Calculations on Th$_2$IrGe$_2$ in C2/m with r²SCAN yield a total magnetic moment per atom of 0.00 μ_B/atom.
Calculations on Ra$_2$IrH$_4$ in I4/mmm with PBEsol yield a phonon contribution to the resistivity at T = 300 K along the best-conducting axis, including spin-orbit effects of 12.21 μΩ-cm, a resistivity anisotropy ρ$_{max}$/ρ$_{min}$ with SOC of 6.27, an electrical resistivity due to phonon scattering at 77 K in the Ziman approximation, with spin-orbit interaction of 3.43 μΩ-cm, a temperature coefficient of the phonon-limited resistivity at 300 K with spin-orbit coupling of 0.383 % per K, a Drude electron collision time at 300 K with spin-orbit effects included of 27.0 fs and a plasma frequency (PBEsol+SOC) of 3.27 eV.
Calculations on Li$_7$NbO$_4$F$_4$ in Fmm2 with r²SCAN yield a high-frequency dielectric constant ε$_∞$ (r2SCAN) of 3.09.
Calculations on LiYS$_2$ in R$\bar{3}$m with r²SCAN yield a mean atomic volume of 20.4 A^3/atom.
With r²SCAN, of the electrons alone, at long wavelengths, we obtain for Na$_3$Sc(BO$_3$)$_2$ in Pnnm a refractive index (RI) of 1.668 and a double refraction of 0.084.
Calculations on Ag2AlBS4 in I-4 with r²SCAN yield a density ρ of 4.25 g/cm3, a formation energy with respect to competing phases of 27 meV per atom and an E$_{coh}$ per atom of 4.03 eV/atom.
With PBEsol, we obtain for Li2PdGa in F-43m (wavelength: 633, thickness: 10) a smallest principal value of ħω_p of 7.47 eV, a principal plasma energy ratio ħω_p,mid/ħω_p,max of 1, a reflectance R at λ = 633 nm of 87 %, a negative of the ratio of the real to the imaginary part of the permittivity at 633 nm of 3.52, a L* value of 92 and an a* value of -5.
Calculations on MgAs$_2$O$_6$ in P$\bar{3}$1m with r²SCAN+rVV10 yield a total magnetic moment per atom of 0.00 μ_B/atom.